rock salt zirconium nitride, under biaxial strain of +1.5% in the (110) plane; PBEsol; theoretical density: 7.266 g/cm³; average nearest-neighbor distance: 2.282 Å; minimum first-shell distance around N: 2.282 Å; maximum first-shell bond length around nitrogen: 2.310 Å; strain perpendicular to the (110) plane: -1.017 % [expt.: unstrained ZrN (NaCl type, Fm-3m): density = 7.349 g/cm³ (X-ray density)]